Simulation summary

We ran rev-vdW-DF2+SOC on tetragonal AlCoFe2C [P4/mmm, tetragonal] and found that its density of states within about 0.2 eV of the Fermi level is 0.964 states/eV per atom, its largest spin moment on one atom is 0.751 μB and its largest orbital moment on one atom, in size is 0.010 μB.
We ran hybrid DFT (HSE06) on cubic NiV7 [Im-3m, cubic] and found that its density of states within about 0.2 eV of the Fermi level is 0.761 states/eV per atom.
When tetragonal Co2NiGe2 [P4/mbm, tetragonal] (keeping the PdCo2Ge2 lattice) is calculated with DFT (r2SCAN), the density of states within about 0.2 eV of the Fermi level is 0.721 states/eV per atom.
We ran hybrid DFT (HSE06) on monoclinic Al5Ag3 [Cm, monoclinic] ((001)-plane biaxial strain: +1%) and found that its density of states within about 0.2 eV of the Fermi level is 0.247 states/eV per atom, its energy relative to the unstrained cell is 1.617 meV/atom and its mean in-plane stress, positive in tension is 1.260 GPa.
When rhombohedral InSc2O [R-3m, rhombohedral] is calculated with DFT (LDA), the density of states within about 0.2 eV of the Fermi level is 0.316 states/eV per atom and the mean Fermi velocity is 4.855 10⁵ m/s.
We ran DFT-PBEsol on FeNi2Sb [Fm-3m] (remark: not the ground state) and found that its density of states within about 0.2 eV of the Fermi level is 1.162 states/eV per atom, its mean Fermi velocity is 2.504 10⁵ m/s, its spin polarisation near the Fermi level is -62.10 %, its elastic constant C11 is 163.6 GPa, its elastic constant C12 is 169.3 GPa and its elastic constant C44 is 73.18 GPa.
When monoclinic CoRh [C2/m, monoclinic] is calculated with vdW-DF-cx, the density of states within about 0.2 eV of the Fermi level is 1.672 states/eV per atom, the mean Fermi velocity is 2.741 10⁵ m/s, the spin polarisation near the Fermi level is 2.94 % and the largest spin moment on one atom is 1.386 μB.
We ran SOGGA11 on tetragonal AlCu2 [I4/mmm, tetragonal] (keeping the Ni2Al lattice) and found that its density of states within about 0.2 eV of the Fermi level is 0.241 states/eV per atom, its mean Fermi velocity is 11.06 10⁵ m/s, its elastic constant C11 is 215.3 GPa, its elastic constant C12 is 154.9 GPa, its elastic constant C13 is 174.9 GPa and its elastic constant C33 is 157.4 GPa.
We ran r²SCAN+D4 on tetragonal Mg5Sr2Si3 [P4mm, tetragonal] and found that its density of states within about 0.2 eV of the Fermi level is 0.215 states/eV per atom.
When cubic PbCo2Fe [Fm-3m, cubic] (keeping the FeCo2Ga lattice) is calculated with SCAN, the density of states within about 0.2 eV of the Fermi level is 0.614 states/eV per atom, the mean Fermi velocity is 3.324 10⁵ m/s, the spin polarisation near the Fermi level is -56.48 % and the largest spin moment on one atom is 3.028 μB.
We ran DFT-PBEsol on tetragonal Pd4Pt2La2B [I4/mmm, tetragonal] and found that its density of states within about 0.2 eV of the Fermi level is 0.444 states/eV per atom.
We ran rVV10 on monoclinic Mn2NbS6 [C2/m, monoclinic] and found that its density of states within about 0.2 eV of the Fermi level is 0.416 states/eV per atom, its spin polarisation near the Fermi level is -75.74 %, its shear modulus (Hill average) is 26.23 GPa, its Young's modulus (Hill average) is 65.27 GPa, its largest spin moment on one atom is 2.562 μB and its Poisson's ratio (Hill average) is 0.244.
We ran DFT (r2SCAN) on La2Cu6Ga [P-3m1] and found that its density of states within about 0.2 eV of the Fermi level is 0.480 states/eV per atom.
We ran DFT (r2SCAN) on tetragonal CoErC [P42/mmc, tetragonal] and found that its density of states within about 0.2 eV of the Fermi level is 0.543 states/eV per atom, its spin polarisation near the Fermi level is -39.61 % and its largest spin moment on one atom is 2.914 μB.
We ran DFT (r2SCAN) on hexagonal Al3Fe2Ce [P6/mmm, hexagonal] (remark: not the ground state; doubtful) and found that its density of states within about 0.2 eV of the Fermi level is 1.358 states/eV per atom, its spin polarisation near the Fermi level is -71.18 % and its largest spin moment on one atom is 2.644 μB.
When rhombohedral Au3Ag3O4 [R-3m, rhombohedral] (uniaxially strained by +1.2% along [0001]) is calculated with DFT-PBEsol, the density of states within about 0.2 eV of the Fermi level is 0.703 states/eV per atom, the energy relative to the unstrained cell is 0.322 meV/atom and the uniaxial stress, positive in tension is 0.672 GPa.
When rhombohedral Ni3PdGeSi3 [R3, rhombohedral] is calculated with DFT (r2SCAN), the density of states within about 0.2 eV of the Fermi level is 0.339 states/eV per atom.
When cubic PbCo2Mn [Fm-3m, cubic] (uniaxially strained by -0.75% along [001]) is calculated with DFT (r2SCAN), the density of states within about 0.2 eV of the Fermi level is 0.649 states/eV per atom, the mean Fermi velocity is 3.946 10⁵ m/s, the spin polarisation near the Fermi level is -25.12 %, the largest spin moment on one atom is 3.587 μB, the energy relative to the unstrained cell is 0.262 meV/atom and the uniaxial stress, positive in tension is -0.890 GPa.
When V3Al2C2N3 [R3m] (-2% biaxial strain in the (10-10) plane) is calculated with DFT (r2SCAN), the density of states within about 0.2 eV of the Fermi level is 0.363 states/eV per atom, the energy relative to the unstrained cell is 14.99 meV/atom and the mean in-plane stress, positive in tension is -14.12 GPa.
We ran DFT-PBEsol on tetragonal ReCaSb2 [P4/nmm, tetragonal] and found that its density of states within about 0.2 eV of the Fermi level is 0.666 states/eV per atom.
We ran DFT (r2SCAN) on cubic HfY3O [Pm-3m, cubic] and found that its density of states within about 0.2 eV of the Fermi level is 1.177 states/eV per atom, its shear modulus (Hill average) is 31.32 GPa, its Young's modulus (Hill average) is 83.04 GPa, its elastic constant C11 is 96.02 GPa, its elastic constant C12 is 71.08 GPa and its elastic constant C44 is 56.97 GPa.
We ran DFT-PBEsol on orthorhombic Ag4Au2Pt [Cmmm, orthorhombic] and found that its density of states within about 0.2 eV of the Fermi level is 0.304 states/eV per atom.
When La2CuAu3Pb4 [P-4m2] is calculated with DFT (r2SCAN) (remark: doubtful), the density of states within about 0.2 eV of the Fermi level is 0.347 states/eV per atom.
We ran r²SCAN+rVV10 on trigonal ZrSeTe [P3m1, trigonal] ((0001)-plane biaxial strain: -2.4%) and found that its density of states within about 0.2 eV of the Fermi level is 0.233 states/eV per atom, its energy relative to the unstrained cell is 10.53 meV/atom and its mean in-plane stress, positive in tension is -2.734 GPa.
When tetragonal MnSc2Mg2 [I4/mmm, tetragonal] is calculated with DFT-PBEsol, the density of states within about 0.2 eV of the Fermi level is 0.826 states/eV per atom, the spin polarisation near the Fermi level is -44.88 %, the shear modulus (Hill average) is 31.00 GPa, the Young's modulus (Hill average) is 79.19 GPa, the elastic constant C11 is 119.0 GPa and the elastic constant C12 is 38.04 GPa.
When La3Ga4 [Immm] is calculated with hybrid DFT (HSE06), the density of states within about 0.2 eV of the Fermi level is 0.489 states/eV per atom.
When tetragonal Ag2PtMn [P4/mmm, tetragonal] (under 2.5 GPa pressure) is calculated with DFT-PBEsol, the density of states within about 0.2 eV of the Fermi level is 0.374 states/eV per atom, the mean Fermi velocity is 5.083 10⁵ m/s, the spin polarisation near the Fermi level is -39.53 % and the largest spin moment on one atom is 4.158 μB.
When tetragonal ZnAg9 [P4/m, tetragonal] is calculated with MVS, the density of states within about 0.2 eV of the Fermi level is 0.265 states/eV per atom.
When trigonal Al2CuNi3 [P3m1, trigonal] ((11-20)-plane biaxial strain: -2.4%) is calculated with DFT-PBEsol, the density of states within about 0.2 eV of the Fermi level is 0.655 states/eV per atom, the energy relative to the unstrained cell is 12.69 meV/atom and the mean in-plane stress, positive in tension is -7.178 GPa.
We ran DFT (LDA) on trigonal Sn2Cd7 [P-31m, trigonal] and found that its density of states within about 0.2 eV of the Fermi level is 0.326 states/eV per atom.
When monoclinic Sn3Pt2 [P21/m, monoclinic] is calculated with DFT-PBEsol, the density of states within about 0.2 eV of the Fermi level is 0.337 states/eV per atom and the energy relative to the P63/mmc structure is 81.52 meV/atom.
When orthorhombic ZnRh3 [Imm2, orthorhombic] ((100)-plane biaxial strain: +1.5%) is calculated with v2-sregTM, the density of states within about 0.2 eV of the Fermi level is 0.760 states/eV per atom and the mean Fermi velocity is 3.920 10⁵ m/s.